HSE06 on r²SCAN geometries run on amorphous Ga-Zn mixed oxide with a molar Ga-to-Zn ratio of 1:1, Ga atom (neighbours O at 1.80, 1.82 and 1.84 Å; nearest metal Zn at 2.77 Å; 1.89 Å from the defect) with the most spin in its sphere at an O vacancy (charge +1; the missing O was bonded to 2 Ga and 2 Zn; nearest metals Ga at 1.9 Å, Zn at 1.9 Å, Zn at 2.5 Å, Zn at 3.0 Å and Ga at 3.1 Å) (remark: a learned potential made the glass; this form is never the stable one in HSE06) finished: Ns↑ − Ns↓ in the atom's PAW sphere = 0.052 electrons, p-projected spin density integrated over the atomic PAW sphere = 0.066 electrons, spin-up minus spin-down d occupation in the atom's PAW sphere = 0.018 electrons
DFT (r2SCAN) run on amorphous InGaZnO4 (cooled at 270 K/ps), In atom (neighbours O at 2.07, 2.07, 2.07, 2.18 and 2.25 Å; nearest metal Ga at 2.96 Å; 6.23 Å from the defect) at an O vacancy holding one H (charge 0; as H on metal; the missing O was bonded to 2 In and 2 Zn; nearest metals Zn at 1.7 Å, Zn at 1.7 Å, In at 2.7 Å, Ga at 3.0 Å and In at 3.2 Å) (remark: a learned potential made the glass; the structure isn't a minimum in HSE06; it may ionize in a larger cell; this form is never the stable one in HSE06) finished: Ns↑ − Ns↓ in the atom's PAW sphere = 0.003 electrons, p-projected spin density integrated over the atomic PAW sphere = 0.001 electrons, spin-up minus spin-down d occupation in the atom's PAW sphere = 0.001 electrons
DFT (r2SCAN) run on amorphous In-Ga-Zn oxide (In:Ga:Zn = 1:3:2), O atom (neighbours Ga at 1.81 Å (which has 4 O), Ga at 1.82 Å (3 O), In at 2.20 Å (6 O); 2.49 Å from the defect) at an O vacancy (charge +1; the missing O was bonded to 1 In and 2 Ga; nearest metals Ga at 1.8 Å, Ga at 1.9 Å, In at 2.7 Å, Zn at 3.4 Å and In at 3.5 Å) (remark: a learned potential made the glass; this form is never the stable one in HSE06) finished: Ns↑ − Ns↓ in the atom's PAW sphere = 0.005 electrons, p-projected spin density integrated over the atomic PAW sphere = 0.054 electrons
HSE06 on r²SCAN geometries run on amorphous oxide with a metal composition of In:Ga:Zn = 3:1:1, O atom (neighbours In at 2.12 Å (which has 4 O), In at 2.21 Å (6 O), In at 2.26 Å (5 O), In at 2.27 Å (6 O); 2.7 Å from the defect) at an O vacancy holding one H (charge 0; as H on metal; the missing O was bonded to 3 In; nearest metals In at 2.0 Å, In at 2.1 Å, In at 2.1 Å, Ga at 3.5 Å and In at 3.8 Å) (remark: a learned potential made the glass; it may ionize in a larger cell; this form is never the stable one in HSE06) finished: Ns↑ − Ns↓ in the atom's PAW sphere = 0.007 electrons, p-projected spin density integrated over the atomic PAW sphere = 0.050 electrons
DFT (r2SCAN) run on amorphous In-Ga mixed oxide with a molar In-to-Ga ratio of 1:5, In atom (neighbours O at 2.02, 2.02, 2.07 and 2.09 Å; nearest metal Ga at 3.37 Å; 5.76 Å from the defect) at interstitial H (charge 0; as a hydroxyl; nearest metals Ga at 2.1 Å, Ga at 2.4 Å, In at 2.7 Å, Ga at 2.7 Å and Ga at 3.3 Å) (remark: a learned potential made the glass; this form is never the stable one in HSE06) finished: Ns↑ − Ns↓ in the atom's PAW sphere = 0.002 electrons, p-projected spin density integrated over the atomic PAW sphere = 0.000 electrons, spin-up minus spin-down d occupation in the atom's PAW sphere = 0.000 electrons
LAK on r²SCAN geometries run on amorphous oxide with a metal composition of In:Ga:Zn = 1:3:6, O atom (neighbours Ga at 1.85 Å (which has 4 O), Zn at 2.02 Å (4 O), In at 2.23 Å (5 O); 2.41 Å from the defect) at an O vacancy (charge +1; the missing O was bonded to 1 In, 2 Ga and 1 Zn; nearest metals Ga at 1.7 Å, Zn at 1.9 Å, In at 2.5 Å, Ga at 2.7 Å and Ga at 3.0 Å) (remark: a learned potential made the glass; it may ionize in a larger cell; this form is never the stable one in HSE06) finished: Ns↑ − Ns↓ in the atom's PAW sphere = 0.006 electrons, p-projected spin density integrated over the atomic PAW sphere = 0.022 electrons
HSE06 on r²SCAN geometries run on amorphous Ga-Zn mixed oxide with a molar Ga-to-Zn ratio of 5:1, O atom (neighbours Ga at 1.86 Å (which has 3 O), Ga at 1.96 Å (5 O), Ga at 2.05 Å (6 O), Ga at 2.19 Å (5 O); 2.83 Å from the defect) at an O vacancy (charge +1; the missing O was bonded to 3 Ga; nearest metals Ga at 1.8 Å, Ga at 2.0 Å, Ga at 2.3 Å, Ga at 3.2 Å and Ga at 3.7 Å) (remark: a learned potential made the glass; this form is never the stable one in HSE06) finished: Ns↑ − Ns↓ in the atom's PAW sphere = 0.007 electrons, p-projected spin density integrated over the atomic PAW sphere = 0.044 electrons
HSE06 on r²SCAN geometries run on amorphous Ga2O3, O atom (neighbours Ga at 1.82 Å (which has 3 O), Ga at 1.93 Å (5 O), Ga at 1.96 Å (6 O); 3.02 Å from the defect) at an O vacancy (charge +1; the missing O was bonded to 2 Ga; nearest metals Ga at 1.8 Å, Ga at 1.9 Å, Ga at 2.6 Å, Ga at 3.6 Å and Ga at 3.6 Å) (remark: a learned potential made the glass; the structure isn't a minimum in HSE06; this form is never the stable one in HSE06) finished: Ns↑ − Ns↓ in the atom's PAW sphere = 0.005 electrons, p-projected spin density integrated over the atomic PAW sphere = 0.099 electrons
HSE06 on r²SCAN geometries run on amorphous Ga-Zn oxide (Ga:Zn = 1:5), Zn atom (neighbours O at 1.83, 1.91 and 2.09 Å; nearest metal Ga at 2.79 Å; 1.91 Å from the defect) at an O vacancy (charge +1; the missing O was bonded to 1 Ga and 3 Zn; nearest metals Ga at 1.7 Å, Zn at 1.9 Å, Zn at 2.5 Å, Zn at 2.7 Å and Ga at 3.2 Å) (remark: a learned potential made the glass; this form is never the stable one in HSE06) finished: Ns↑ − Ns↓ in the atom's PAW sphere = 0.009 electrons, p-projected spin density integrated over the atomic PAW sphere = 0.027 electrons, spin-up minus spin-down d occupation in the atom's PAW sphere = 0.019 electrons
DFT (r2SCAN) run on amorphous In-Ga-Zn oxide (In:Ga:Zn = 3:2:1), Ga atom (neighbours O at 1.80, 1.89 and 1.90 Å; nearest metal Zn at 2.66 Å; 1.83 Å from the defect) with the most spin in its sphere at an O vacancy holding one H (charge 0; as H on metal; the missing O was bonded to 1 Ga and 3 Zn; nearest metals Zn at 1.7 Å, Ga at 1.8 Å, Zn at 2.0 Å, In at 3.2 Å and Ga at 3.5 Å) (remark: a learned potential made the glass; this form is never the stable one in HSE06) finished: Ns↑ − Ns↓ in the atom's PAW sphere = 0.084 electrons, p-projected spin density integrated over the atomic PAW sphere = 0.112 electrons, spin-up minus spin-down d occupation in the atom's PAW sphere = 0.010 electrons